Calculated properties

Task: estimate the HSE06@PBE result for a two-dimensional (2D) nanosheet of SSeSnZn (R3m, #160) (3 layers thick) (remark: doubtful).
Answer: ionization potential 5.4 eV

Q: What does HSE06 give for BPt2Yb (P6222, #180)?
A: The theoretical band gap is 0.0 eV.

Task: estimate the r2SCAN result for Co2Lu4Sn5 (C2/m, #12).
Answer: formation energy -0.5 eV/atom

Q: What does HSE06 give for the (100) facet of ordered Ga0.4Al0.6As0.6Sb0.4 (I-4m2, #119) (d_slab = 4.2 Å)?
A: The ionization potential is 5.4 eV.

Q: What does r2SCAN give for a neutral missing zinc atom (next to 4 Sc and 4 Zn) in AgScZn2 (F-43m, #216) (supercell size: 32 atoms)?
A: The mean outward shift of the defect site's first shell of neighbours is -0.070 Å and the largest shift of a host atom is 0.188 Å.

Q: What does r²SCAN+SOC give for VZrCN (R-3m)?
A: The density of states within about 0.4 eV of the Fermi level is 0.469 states/eV per atom.

Q: What does PBEsol give for the (100) facet of OSc6Zr2 (C2/m, #12) (d_slab = 5.8 Å)?
A: The surface energy is 1.5 J/m2.

Task: estimate the r²SCAN+D3(BJ) result for Ru substituting for Ta (site 4 of 4) in BaTa6O16 (Amm2) (16.7% Ru) (remark: doubtful: the moment doesn't fit the electron count, so bands are partly filled on this k-mesh).
Answer: net spin moment of the cell 1.4 μB and largest spin moment on one atom 0.772 μB

Task: estimate the optB88-vdW result for a neutral missing sulfur atom (next to 2 Mo and 1 Ti) in a sheet of MoReS6Ti (supercell size: 27 atoms).
Answer: work function 5.5 eV

Q: What does PBEsol give for Cl4Sr (P-1, #2)?
A: The static dielectric constant is 9.

Q: What does HSE06 give for the (010) facet of Ga4ScZr (Imm2, #44) (d_slab = 6.6 Å)?
A: The density of states within about 0.2 eV of the Fermi level is 0.406 states/eV per atom.

Task: estimate the HSEsol result for selenium at the chlorine position in ClH2Y (P6/mmm, #191) (25% Se-doped) (remark: doubtful: the moment doesn't fit the electron count, so bands are partly filled on this k-mesh).
Answer: theoretical widest gap near the Fermi level 0.951 eV, theoretical gap between filled and empty levels 0.000 eV, net spin moment of the cell 0.778 μB and largest spin moment on one atom 0.408 μB

Q: What does LDA give for the (010) surface of ZrTaC2 (Pmmn) (9.1 Å film)?
A: The theoretical band gap is 0.0 eV.

Q: What does LDA give for IrRu2Ti4 (P-1, #2) (remark: doubtful: it includes the strain energy of another functional's geometry)?
A: The formation energy is -0.7 eV/atom.

Q: What does PBEsol give for Al2As5Ga2In3P2 (Cm, #8)?
A: The volume is 24 Å³/atom.

Task: estimate the PBEsol result for the (010) facet of InNTi3 (C2/m, #12) (d_slab = 6.2 Å).
Answer: work function 3.8 eV